gas-phase dissociative ionization e⁻ + Mn(MeCp)(CO)2 → Mn(CO)2⁺ + MeCp + 2 e⁻ by B2GP-PLYP-D3(BJ)//ωB97X-D3(BJ) (remark: not checked against measurements; a ground state's spin is unsure; spin-contaminated) => thermochemical threshold Eth(0 K) 10.30 eV
NH3 on the mixed aluminum/nickel-terminated NiAl (110) surface by rev-vdW-DF2 => ΔZPE_ads 0.1 eV, Bader net charge Q_ads -0.05 e, work-function difference between the surface with and without the adsorbate, one adsorbate per 0.94 nm² -1.00 eV, harmonic ν_max of the adsorbate 3415 cm^-1
unsupported 8-cation-layer (111) slab cleaved from ferroelectric o-HfO2 (Pca21), polar axis along c, 4 H2O adsorbed on each surface per 45 Å² cell by r²SCAN+rVV10 (remark: not checked against measurements; some molecules are loosely bound and turn easily; sensitive to the arrangement of H) => vacuum level of the positively polarized surface relative to the negatively polarized surface -3.19 eV, Δ(E_vac − E_VBM) relative to the bare film (bulk VBM, mean of the two faces) -1.54 eV
the aqueous equilibrium [Co(H2O)6]²⁺ + C3H4N2 ⇌ [Co(C3H4N2)(H2O)5]²⁺ + H2O, ligand, in any protonation state: pyrazole by PBE0-D3(BJ)/SMD//B3LYP-D4 with 12 explicit outer waters (remark: the same calculation in ωB97M-V/SMD missed its lab check; the method's mean absolute error on like measurements is 2.2 log units) => log K for binding at 25 °C 3.8
RuO3(a) → RuO2(a) + O(a) on the Ru(0001) surface with a preadsorbed silicon density of 15.7 atoms/nm², lateral cell area: 1.02 nm² by rev-vdW-DF2 (remark: this method missed its lab check on clean surfaces' barriers; the surface itself rearranges; an adsorbed state may be short-lived; the barrier may be far too high, as the path may not begin at the reactant's lowest pose; the layer is metastable; only an estimate, as no saddle converged) => Ea from the adsorbed reactant 0.42 eV
amorphous Si3N4 film surface with NH2 and NH site densities of 4.3 and 4.3 nm⁻², respectively, MoCl5 adsorbed on a full inhibitor layer of benzoic acid (bound by PhCOOH + NH2* → C7H5O2* + NH3; 4.3 per nm²), less one molecule per cell,, slab cell with a surface area of 1.16 nm² by r²SCAN+rVV10 (remark: one patch of a glass that a learned potential made; the slab has a lower form) => nearest-neighbor distance from the molecule's Cl to inhibitor H 2.75 angstrom, precursor Mo height above the top non-hydrogen atom of the undisturbed layer 1.3 angstrom, adsorbate net charge from Bader analysis -0.23 e
amorphous indium gallium zinc oxide with an atomic ratio of In:Ga:Zn = 4:2:3, Zn atom (bonded to 4 O; 2.95 Å from the defect) at interstitial H (charge -1; as H on metal; nearest metals Zn at 1.8 Å, In at 1.9 Å, Zn at 3.0 Å, Zn at 3.1 Å and In at 3.2 Å) by r²SCAN (remark: not checked against measurements; a learned potential made the glass; usually not the lowest form at this charge; without the cell's charged background, about 0.2 eV higher per unit of positive charge; with the core hole its sign may differ) => initial-state contribution to the Zn 1s binding energy shift from the average over Zn atoms in the defect-free film -0.17 eV, initial-state chemical shift of the Zn 1s XPS binding energy from the same atom's defect-free value -0.06 eV
α-Al2O3 (R-3c), interstitial Pt, in its lowest form at each charge by DD-r²SCAN (remark: not checked against measurements) => (2+/+) charge transition level above the VBM 4.82 eV, pressure dependence of the (+2/+1) level above EV, d(ET − EV)/dP 3 meV/GPa, linear pressure coefficient of E_CBM − ε(+2/+1) 47 meV/GPa
reaction Ir(C2H4)2(acac)(g) + 3/2 HCHO(g) → Ir(s) + 7/2 C2H4(g) + 7/2 CO(g) + 2 H2(g), acac: acetylacetonate by RPBE//rev-vdW-DF2 (remark: this method missed its lab check, putting depositions too far uphill) => electronic energy change of the reaction, ΔE 2.78 eV, reaction free energy at 200 °C with each gas at 1 bar -2.56 eV, reaction free energy at 300 °C with each gas at 1 bar -3.51 eV, reaction free energy at 400 °C with each gas at 1 bar -4.47 eV
reaction PtBr2(CO)(g) + e⁻ → PtBr(CO)⁻(g) + Br(g) by ωB97M-V//ωB97X-D3(BJ) (remark: not checked against measurements) => thermochemical threshold Eth(0 K) -1.43 eV
gaseous trihydrido(trimethylamine)aluminium (AlH3(NMe3)), N atom (bonded to 3 C and Al), isolated molecule by HSE06 ΔSCF on r²SCAN+rVV10 geometries (remark: its lab check passed, but lacked some of these elements) => N 1s binding energy (referenced to the vacuum level, calibrated to one measured line) 406.61 eV, N 1s BE shift from N with 3 bonded H neighbors in NH3 vapor 1.09 eV
Ru(C2H5)Cl3* → RuCl3* + C2H5* on Al-terminated RuAl(100) by optB88-vdW//rev-vdW-DF2 (remark: the same calculation in rev-vdW-DF2 missed its lab check) => Ea from the adsorbed reactant 1.35 eV
adsorbate-free Rh (111) facet, surface Rh atom (bonded to 9 Rh, and to N of the adsorbate; 0.2 Å above the adsorbate-free surface's top heavy atom) beside intact adsorbed SiMe3(NMe2), at a coverage of 1.01/nm² by r²SCAN ΔSCF on r²SCAN+rVV10 geometries (remark: its lab check passed, but had no case like this) => binding energy of the Rh 3d5/2 photoemission line (zero at the Fermi level, calibrated using one measured line) 307.03 eV, Rh 3d5/2 binding energy shift relative to the substrate peak -0.19 eV, Rh 3d5/2 CLS in the initial-state approximation, relative to the substrate peak -0.32 eV, core-hole screening contribution to the Rh 3d5/2 BE shift relative to the substrate signal 0.13 eV
fluorine adatom layer on (110)-oriented tetragonal-phase MoSi2 with Mo/Si surface termination, lateral cell area: 1.25 nm² by rev-vdW-DF2 (remark: not checked against measurements; the surface itself rearranges; at best metastable in rev-vdW-DF2) => average formation energy per adsorbate at a coverage of 11.2 nm⁻², relative to gas-phase F2 -3.47 eV, average formation energy per adsorbate at a coverage of 13.6 nm⁻², relative to gas-phase F2 -3.37 eV
I⁻ + SiCl⁺ ion-pair channel of gas-phase SiClI under electron impact by ωB97M-V//ωB97X-D3(BJ) (remark: not checked against measurements) => thermochemical threshold Eth(0 K) 7.11 eV
a 6-atom Mo cluster on bare TiN(111), ending in Ti, lowest form found, unreacted with the surface by r²SCAN+rVV10 (remark: this method missed its lab check; a larger cell may hold a lower, longer shape; the slab's magnetism may be an artefact) => energy per atom above the bulk-metal reference 1.00 eV, cohesive energy per atom of the adsorbed cluster, including its bonding to the surface, vs. free atoms (positive = bound) 4.99 eV, fragmentation energy into adsorbed clusters of 4 and 2 atoms 0.86 eV, fragmentation energy into adsorbed clusters of 3 and 3 atoms 1.39 eV